Calculated properties

C₁₅H₁₃NO₅S (P1̄) / r2SCAN+rVV10 / electrons per atom (filled shells, C 2p) 2.8 / band centre from the valence band top (filled shells, C 2p) -5.04 eV / electrons per atom (filled shells, H 1s) 0.7 / band centre from the valence band top (filled shells, H 1s) -5.78 eV / electrons per atom (filled shells, O 2p) 4.4 / band centre from the valence band top (filled shells, O 2p) -3.74 eV
intermetallic Ba₄IrPt (C2/c) / r2SCAN+rVV10 / electrons per atom (filled shells, Ba 5p) 6.0 / band centre from the Fermi level (filled shells, Ba 5p) -13.82 eV / electrons per atom (filled shells, Ir 5d) 8.9 / band centre from the Fermi level (filled shells, Ir 5d) -1.71 eV / electrons per atom (filled shells, Pt 5d) 9.5 / band centre from the Fermi level (filled shells, Pt 5d) -2.75 eV